B3LYP-D4/C-PCM gives the first transition state in the aqueous cleavage of the Al-N bond of Al(OH)F(H2O)-NHAl(OH)2(H2O) (a cluster model of AlN) by HF with H3O⁺ (3 further explicit waters, etchant at 1 mol/L, its parts already together, a path on which the metal first binds the new group; at this point: Al-F forms) an Al–N distance to the leaving group of 1.906 angstrom, a magnitude of the imaginary frequency ν‡ of 44 cm⁻¹, an internuclear distance of the nascent Al–F bond of 2.801 angstrom and an attack angle relative to the bond to the leaving group of 76 °. ωB97X-D3(BJ) gives the reactant complex of the gas-phase ligand exchange Ti(N(CH3)2)4 + AlI3 → Ti(N(CH3)2)3I + Al(N(CH3)2)I2 (singlet state) an Al–N distance (bond formed in the reaction) of 1.92 angstrom and a Mayer bond index of the Al-N bond that the reaction creates of 0.66.